Computed values

When the etch step (*O)2Si(CH3)2 + H2O(g) → (*O)2Si(CH3)(OH) + CH4(g) (H2O replacing CH3) on amorphous SiO$_{2}$ with 4.1 × 10¹⁴ Si-CH$_{3}$ groups/cm² (Si site with initial bond lengths Si-O 1.64, 1.65 Å and Si-C 1.84, 1.85 Å, breaking the 1.85 Å bond, 1.45 nm² cell) is calculated with HSE06-D3(BJ)//r2SCAN+rVV10 with a CCSD(T) cluster correction (remark: not checked against measurements; a better way to the gas may need less; may include the release of crowding strain; one patch of a glass that a learned potential made; one site of one small amorphous model), the energy required to desorb the volatile reaction product is 0.28 eV. When an isolated pair of neutral Ne and Kr atoms (lowest electronic state found, relative to the separate atoms) is calculated with scalar-relativistic LDA (remark: the same calculation in r2SCAN missed its lab check on noble gases' repulsion below 80 eV), the interaction energy at a separation of 1.6 Å is 8.149 eV, the interaction energy at a separation of 1.8 Å is 3.923 eV, the interaction energy at a separation of 2 Å is 1.790 eV, the interaction energy at a separation of 2.2 Å is 0.765 eV, the interaction energy at a separation of 2.4 Å is 0.293 eV and the interaction energy at a separation of 2.6 Å is 0.088 eV.